DFT results

* reaction AlH(Me-amd)* → Al(Me-amd)* + H* on Ir(111), Me-amd: N,N'-dimethylacetamidinate: harmonic transition-state theory on optB88-vdW//rev-vdW-DF2 (remark: the same calculation in rev-vdW-DF2 missed its lab check on barriers; a bond is so stretched that an adsorbate may be little more than its pieces) log10 of the forward rate constant in s⁻¹ (200 °C) 11.5, log10 of the forward rate constant in s⁻¹ (300 °C) 11.8, log10 of the forward rate constant in s⁻¹ (400 °C) 12.1
* the reaction SiHI* → SiI* + H* on Ni/Si-terminated NiSi(111): harmonic transition-state theory on RPBE//rev-vdW-DF2 (remark: the saddle has no imaginary mode on a rigid slab) log10 of the forward rate constant in s⁻¹ (200 °C) 8.2, log10 of the forward rate constant in s⁻¹ (300 °C) 9.0, log10 of the forward rate constant in s⁻¹ (400 °C) 9.5, log10 of the backward rate constant in s⁻¹ (300 °C, per site at unit coverages) 1.6
* CH3CHCH* → CH3CCH* + H* on Cu(111): harmonic transition-state theory on rev-vdW-DF2 (remark: this method missed its lab check on barriers) log10 of the forward rate constant in s⁻¹ (200 °C) 5.0, log10 of the forward rate constant in s⁻¹ (300 °C) 6.4, log10 of the forward rate constant in s⁻¹ (400 °C) 7.3, log10 of the backward rate constant in s⁻¹ (300 °C, per site at unit coverages) 6.5
* elementary step CH3OH* + F* ⟶ CH3O* + HF* on F-precovered Mo(110) at 7.1 F per nm², cell cross-section 1.12 nm^2: harmonic transition-state theory on rev-vdW-DF2 (remark: this method missed its lab check on clean surfaces' barriers; the layer rearranges into a higher form than its reference, and a lower one may exist) log10 of the forward rate constant in s⁻¹ (200 °C, per site at unit coverages) 10.0, log10 of the forward rate constant in s⁻¹ (300 °C, per site at unit coverages) 10.9, log10 of the forward rate constant in s⁻¹ (400 °C, per site at unit coverages) 11.5
* cyclo[C(CH2CH3)(SiCl2)CHCHCHCH](ad) → C2H5C5H4(ad) + SiCl2(ad) step on the Si termination of IrSi(011) (unit cell with b < a < c): harmonic transition-state theory on optB88-vdW//rev-vdW-DF2 (remark: the same calculation in rev-vdW-DF2 missed its lab check on barriers) log10 of the forward rate constant in s⁻¹ (200 °C) 2.4, log10 of the forward rate constant in s⁻¹ (300 °C) 4.4, log10 of the forward rate constant in s⁻¹ (400 °C) 5.7, log10 of the backward rate constant in s⁻¹ (300 °C, per site at unit coverages) 3.7
* CH2C(a) → CHC(a) + H(a) on the Al-terminated (110) face of Al3Ti: harmonic transition-state theory on RPBE//rev-vdW-DF2 log10 of the forward rate constant in s⁻¹ (200 °C) 0.9, log10 of the forward rate constant in s⁻¹ (300 °C) 3.0, log10 of the forward rate constant in s⁻¹ (400 °C) 4.5, log10 of the backward rate constant in s⁻¹ (300 °C, per site at unit coverages) 8.1
* SiH3SiH(ads) → SiH3(ads) + SiH(ads) on CoSi2(111) with Si termination: harmonic transition-state theory on RPBE//rev-vdW-DF2 (remark: an earlier saddle may be higher) log10 of the forward rate constant in s⁻¹ (200 °C) 5.7, log10 of the forward rate constant in s⁻¹ (300 °C) 6.8, log10 of the forward rate constant in s⁻¹ (400 °C) 7.6, log10 of the backward rate constant in s⁻¹ (300 °C, per site at unit coverages) 1.8
* surface reaction C5H4(C2H5)* + O* → cyclo[C(CH2CH3)CCHCHCH]* + OH* on the (10-15) facet of Ru: harmonic transition-state theory on RPBE//rev-vdW-DF2 log10 of the forward rate constant in s⁻¹ (200 °C, per site at unit coverages) -3.4, log10 of the forward rate constant in s⁻¹ (300 °C, per site at unit coverages) -0.6, log10 of the forward rate constant in s⁻¹ (400 °C, per site at unit coverages) 1.5, log10 of the backward rate constant in s⁻¹ (300 °C, per site at unit coverages) 4.1
* decomposition of adsorbed CH2CHC to adsorbed CHCHC and adsorbed H on silicon-terminated HfSi(210) (indexed with b < c < a): harmonic transition-state theory on RPBE//rev-vdW-DF2 log10 of the forward rate constant in s⁻¹ (200 °C) 1.3, log10 of the forward rate constant in s⁻¹ (300 °C) 3.3, log10 of the forward rate constant in s⁻¹ (400 °C) 4.7, log10 of the backward rate constant in s⁻¹ (300 °C, per site at unit coverages) 6.3
* the reaction Rh(CH2CHCH2)(CO)* → Rh(CH2CHCH2)* + CO* on Rh(211): harmonic transition-state theory on rev-vdW-DF2 (remark: this method missed its lab check on barriers; the saddle is mainly another motion than the bond's breaking) log10 of the forward rate constant in s⁻¹ (200 °C) 8.5, log10 of the forward rate constant in s⁻¹ (300 °C) 9.2, log10 of the forward rate constant in s⁻¹ (400 °C) 9.7, log10 of the backward rate constant in s⁻¹ (300 °C, per site at unit coverages) 8.5
* *SiF2 → *SiF + *F on t-MoSi2(112) (tetragonal phase, Si-terminated): harmonic transition-state theory on r2SCAN+rVV10//rev-vdW-DF2 (remark: the same calculation in rev-vdW-DF2 missed its lab check on barriers; the surface itself rearranges) log10 of the forward rate constant in s⁻¹ (200 °C) 5.6, log10 of the forward rate constant in s⁻¹ (300 °C) 6.7, log10 of the forward rate constant in s⁻¹ (400 °C) 7.6, log10 of the backward rate constant in s⁻¹ (300 °C, per site at unit coverages) 5.3, log10 of the reaction probability per collision from the gas (300 °C) 0.0
* reaction CH3CN* + O* → CH2CN* + OH* on the Co(0001) surface: harmonic transition-state theory on r2SCAN+rVV10//rev-vdW-DF2 (remark: the same calculation in rev-vdW-DF2 missed its lab check on barriers) log10 of the forward rate constant in s⁻¹ (200 °C, per site at unit coverages) 0.2, log10 of the forward rate constant in s⁻¹ (300 °C, per site at unit coverages) 2.4, log10 of the forward rate constant in s⁻¹ (400 °C, per site at unit coverages) 4.0, log10 of the backward rate constant in s⁻¹ (300 °C, per site at unit coverages) 6.5